DFT results

Calculations on Mn on Cd's site at the I2 stacking fault on (0001) in CdS (P6_3mc) (defect charge of 0) with HSE06 on r2SCAN geometries (remark: not checked against measurements) yield a segregation energy (on the site nearest the fault plane, negative if bound) of 0.007 eV and a segregation energy (on the lowest site near the fault, negative if bound) of 0.002 eV.

Calculations on Zr on Cu's site at the top of the slip by 1/6[11-2] on (111) in Cu (Fm-3m) with r2SCAN (remark: not checked against measurements) yield a segregation energy (on the site nearest the fault plane, negative if bound) of -0.137 eV and a change in the fault energy per 1% of sites (estimated for a dilute random solution) of -7.4 mJ/m².

Calculations on Y on Ga's site at the extrinsic stacking fault on (0001) in GaN (P6_3mc) (defect charge of 0) with HSE06 on r2SCAN geometries (remark: not checked against measurements) yield a segregation energy (on the site nearest the fault plane, negative if bound) of 0.161 eV and a segregation energy (on the lowest site near the fault, negative if bound) of 0.011 eV.

Calculations on Se on Zr's site at the I2 stacking fault on (0001) in Zr (P63/mmc) with r2SCAN (remark: not checked against measurements) yield a segregation energy (on the site nearest the fault plane, negative if bound) of -0.550 eV.

With RPBE on r2SCAN geometries, we obtain for W on Ta's site at the stacking fault on (0001) in TaSi2 (P6222) (with a shift of 1/6[2-1-10]) (remark: not checked against measurements) a segregation energy (on the site nearest the fault plane, negative if bound) of 0.011 eV and a segregation energy (on the lowest site near the fault, negative if bound) of -0.071 eV.

With PBEsol on r2SCAN geometries, we obtain for Sc on Ni's site at the antiphase boundary on (112) in NiAl (Pm-3m) (one half-crystal displaced by 1/2[11-1] relative to the other) (remark: not checked against measurements; the reference site may not be converged; may be too low, as whole planes slid) a segregation energy (on the site nearest the fault plane, negative if bound) of -1.259 eV.

Calculations on Ge on Si's site at the quadruple Shockley stacking fault (4,4) on (0001) in SiC (P6_3mc) (4H, Zhdanov sequence towards the Si face, q = 0) with PBEsol on rescaled r2SCAN geometries (VASP) (remark: not checked against measurements) yield a segregation energy (on the site nearest the fault plane, negative if bound, from the bulk's hexagonal site) of -0.001 eV.

With PBEsol on r2SCAN geometries, we obtain for Sn on Sb's site at the intrinsic stacking fault on (111) in GaSb (F-43m) (defect charge of -1) (remark: not checked against measurements) a segregation energy (on the site nearest the fault plane, negative if bound, from the side of the polar fault on which the guest's energy is lower) of 0.035 eV and a segregation energy (on the lowest site near the fault, negative if bound, from the side of the polar fault on which the guest's energy is lower) of 0.011 eV.

Calculations on Ga on Si's site at the coherent twin boundary on (111) in Si (Fd-3m) (defect charge of -1) with PBEsol on rescaled r2SCAN geometries (VASP) (remark: not checked against measurements) yield a segregation energy (on the site nearest the fault plane, negative if bound) of -0.021 eV.

With r2SCAN, we obtain for interstitial B at the I2 stacking fault on (0001) in Re (P6_3/mmc) (remark: not checked against measurements) a segregation energy (on the lowest site in the fault, negative if bound) of 0.072 eV.

Calculations on Se on N's site at the I1 stacking fault on (0001) in InN (P6_3mc) (defect charge of +1) with r2SCAN (remark: not checked against measurements) yield a segregation energy (on the site nearest the fault plane, negative if bound, from the side of the polar fault on which the guest's energy is lower) of -0.003 eV and a segregation energy (on the lowest site near the fault, negative if bound, from the side of the polar fault on which the guest's energy is lower) of -0.041 eV.

Calculations on Zn on Ru's site at the top of the slip by 1/3[1-100] on (0001) in Ru (P6_3/mmc) with RPBE on r2SCAN geometries (remark: not checked against measurements; the reference site may not be converged) yield a segregation energy (on the site nearest the fault plane, negative if bound) of -0.566 eV.

With r2SCAN, we obtain for Ga on W's site at the coherent twin boundary on (112) in W (Im-3m) (remark: not checked against measurements) a segregation energy (on the site nearest the fault plane, negative if bound) of 0.040 eV and a segregation energy (on the lowest site near the fault, negative if bound) of -0.350 eV.

Calculations on I on O's site at the prismatic stacking fault on (11-20) in ZnO (P6_3mc) (fault vector 1/2[1-101], defect charge q = +1) with PBEsol on r2SCAN geometries (remark: not checked against measurements) yield a segregation energy (on the site nearest the fault plane, negative if bound) of -0.583 eV.

With BEEF-vdW on rescaled rev-vdW-DF2 geometries, we obtain for the NiSi2(111) slab with one C atom substituted at the Ni site 0.7 Å below its Si-terminated surface (off-site relaxation of C) (remark: the same calculation in rev-vdW-DF2 missed its lab check on pure metals; reference state: a whole plane shifted sideways, so it may depend on the slab's size) a segregation energy (from the like site 3.8 Å deep, negative if this site is favored) of -0.23 eV.

With RPBE on rescaled rev-vdW-DF2 geometries, we obtain for I in place of one Ti atom 2.8 Å below the Si/Ti-terminated C54-TiSi2(131) surface (axes a < b < c, I relaxes off the site) (remark: the same calculation in rev-vdW-DF2 missed its lab check on pure metals; a host atom moved far off its site; metastable, as a structure with a displaced host atom lies over 1 eV lower; reference state: metastable, as a structure with a displaced host atom lies lower) a segregation energy (from the like site 4.6 Å deep, negative if this site is favored) of -0.48 eV.